[HISS+SOC] (101)-oriented Cu1 Ga4 Pt1 surface in #123, d_slab = 6.7 Å (remark: doubtful: it includes the strain energy of another functional's geometry): surface energy = 0.92 J m-2
[DFT-PBEsol] Ti7Co6 in R-3m, (10-11) surface, 8.3 Å film: DOS near EF (about ±0.2 eV) = 1.390 states/eV per atom
[DFT-PBEsol] Pt3NiAl4 in P4/mmm, neutral Ni vacancy, 32-atom cell: DOS near EF (about ±0.4 eV) = 0.387 states/eV per atom
[DFT-r2SCAN] ThCr2Si2-type BaRu2As2, Zn incorporated on the As sublattice, Zn doping level: 10%: cell length a = 4.220 Å, unit-cell edge length c = 12.02 Å, mean distance between the dopant and its 4 nearest neighbours = 2.495 Å, change in average atomic volume = -0.474 %
[DFT-HSE06] (100)-oriented As5 La1 Y4 surface in #12, d_slab = 11.9 Å: calculated direct band gap = 0.714 eV
[DFT-HSE06] CrB2 in P63/mmc, neutral B interstitial, 48-atom cell: DOS near EF (about ±0.4 eV) = 0.193 states/eV per atom
[SevenNet-l3i5 (machine-learned potential)] Mg2 S1 Se5 Zn4 in #156: E_f = -0.89 eV/atom
[DFT-HSE06] Cs2AsF5 in I4mm, (100) surface, 16.5 Å film: electron affinity = 1.21 eV
[vdW-DF3-opt2] C2 Nb2 Ti1 W1 in #6, O incorporated on the C sublattice (next to 5 Nb and 1 Ti), 1-in-8 replacement: DOS near EF (about ±0.4 eV) = 0.458 states/eV per atom
[DFT-HSE06] (100)-oriented Cu2 Pt2 Y1 surface in #139, d_slab = 5.6 Å (remark: doubtful): DOS near EF (about ±0.2 eV) = 0.213 states/eV per atom
[DFT-HSE06] Hf8Sn in I4/mmm, (100) surface, 9.5 Å film: workfunction = 3.55 eV
[DFT-PBEsol] (010)-oriented Ba1 Co2 Ga5 surface in #71, d_slab = 10.3 Å (remark: doubtful): DOS near EF (about ±0.2 eV) = 0.518 states/eV per atom